{"formula": "orthorhombic TiSi2", "sg": "Cmcm", "case": "yttrium impurity atoms dissolved, chemical potentials bounded by the elemental phases or spontaneous vacancy formation, competing compounds not considered", "xc": "RPBE on r2SCAN geometries", "remark": "the same calculation in r2SCAN missed its lab check; this route is in doubt", "activation energy for Ti-vacancy-mediated diffusion at equilibrium under Ti-rich conditions, referenced to the most stable site [eV]": 7.55, "equilibrium activation energy Q for diffusion via Ti vacancies in the Si-rich limit, measured from its lowest-energy site [eV]": 6.17}